With HSE06 hybrid DFT, we obtain for In on Si's site near the interface of amorphous SiO2 on amorphous InGaZnO4 (5.5 Å into the amorphous SiO2 from interface 1, at a site bonded to 4 O) (remark: one site in one model; involves a charge at which the stack's own anions bond to each other; this method missed its lab check) an effective correlation energy U (negative for negative-U behavior), charge state 0 of 0.22 eV. With RPBE//rev-vdW-DF2, we obtain for the reaction Mo(CH2CHCH2)Cp(CO)2* → MoCp(CO)2* + CH2CHCH2* on Mo(110) precovered with 4.6 O per nm² (cell cross-section 1.75 nm^2) a forward activation barrier from the adsorbed reactant of 0.41 eV. With r²SCAN+rVV10, we obtain for the band of the skeletal bend at CH bonded to two C and Hf (mixed with the bend of CH bonded to two C and Hf; skeletal bend at Hf bonded to 10 C, Cl and O; the higher in wavenumber of 2 such; 4 modes per cell) at the reacting site before the step O-Hf(C5H5)2Cl* + H2O → O-Hf(C5H5)2(OH)* + HCl (earlier: HfCp2Cl2 binds at O-H and loses Cl as HCl) on OH-terminated α-cristobalite SiO2(101) with 4.9 single Si-OH groups per nm² (supercell cross-section 1.6 nm²) (remark: not checked against measurements) a surface-normal component of the infrared intensity per cell of 2.7 km/mol. With r2SCAN meta-GGA, we obtain for the C interstitial in ZrB2 (space group P6/mmm) (p(CH4) = p(H2) = 1 bar, assuming no compound formation) (remark: not checked against measurements) a common logarithm of the equilibrium C-to-host atom ratio in solid solution at 100 °C of -68.8, a common logarithm of the equilibrium C-to-host atom ratio in solid solution at 400 °C of -35.8 and a common logarithm of the equilibrium C-to-host atom ratio in solid solution at 800 °C of -20.4.